When an In atom (with a share of the trapped electrons; neighbours O at 2.12, 2.15 and 2.16 Å; nearest metal In at 2.87 Å; 1.53 Å from the defect) at an O vacancy (charge 0; the missing O was bonded to 3 In; nearest metals In at 1.5 Å, In at 1.9 Å, In at 2.6 Å, In at 3.0 Å and In at 3.5 Å) in amorphous oxide with a metal composition of In:Ga:Zn = 10:1:1 is calculated with r2SCAN ΔSCF (remark: not checked against measurements; a learned potential made the glass), the In 3d binding energy relative to the average for indium in the defect-free film is 0.18 eV.
We ran DFT (LDA) on Y-doped wurtzite GaN with Y on 8.33% of cation sites ((0001) film at -2% biaxial strain, one quasi-random Ga44Y4N48 cell) (remark: the same calculation in r2SCAN+rVV10 missed its lab check) and found that its ordinary component of the high-frequency dielectric tensor, E ⊥ c is 5.78 and its high-frequency relative permittivity ε∞ along c is 6.08.